Calculated properties

formula & system & functional & remark & shortest distance from the molecule's Cl to the surface's Mo [angstrom] & shortest distance from the molecule's Hf to the surface's Mo [angstrom] & Hf height of the precursor above the pristine layer's top heavy atom [angstrom] & net molecular charge in the adsorbed state (Bader partitioning) [e] \\
\hline
bare Mo(110) & HfCl4 adsorbed on a full inhibitor layer of trimethoxy(propyl)silane (bound by Si(nPr)(OMe)3 → SiC5H13O2* + CH2O* + ½ H2; 2.0 per nm²), less one molecule per cell,, 1.54 nm² cell & r2SCAN+rVV10 & it binds more strongly between the inhibitors & 2.61 & 2.68 & -2.9 & -0.87 \\